Simulation summary

Task: estimate the DFT (r2SCAN) result for the (01-12) facet of GaRhO3 in R-3 (outermost layer 2 O, subsurface Ga).
Answer: theoretical energy gap at the surface 1.06 eV

Task: estimate the DFT (r2SCAN) result for the (110) facet of TiGe2O6 in C2/c (outermost layer O, subsurface O and Ti).
Answer: theoretical energy gap at the surface 3.69 eV

Q: What does DFT (r2SCAN) give for the (021) facet of YTi2O5 in Pmmn (outermost layer O (out of TiO), subsurface O, Ti (out of TiO) and O)?
A: The theoretical energy gap at the surface is 0.00 eV.

Q: What does DFT (r2SCAN) give for the (11-20) facet of BiAlO3 in R3m (outermost layer O, subsurface BiAlO)?
A: The theoretical energy gap at the surface is 3.04 eV.

Task: estimate the DFT (r2SCAN) result for the (110) facet of BaMn3(PO4)3 in Imma (outermost layer a half-occupied layer of Mn, subsurface O).
Answer: theoretical energy gap at the surface 0.00 eV

Q: What does DFT (r2SCAN) give for the (100) surface of SrZnV2O7 in P21/c (ending in O over O and SrZnVO2)?
A: The theoretical energy gap at the surface is 3.02 eV.

Q: What does r2SCAN+U give for the (001) facet of NiMnSc2O6 in P21/c (outermost layer a half-occupied layer of Sc2O2, subsurface O)?
A: The theoretical energy gap at the surface is 1.79 eV.

Q: What does DFT (r2SCAN) give for the (512) facet of Ca3HfZr2N6 in C2/m (outermost layer CaZrN2 (out of Ca3HfZr2N6), subsurface Ca2HfZrN4 (out of Ca3HfZr2N6) and Ca3HfZr2N6)?
A: The theoretical energy gap at the surface is 0.83 eV.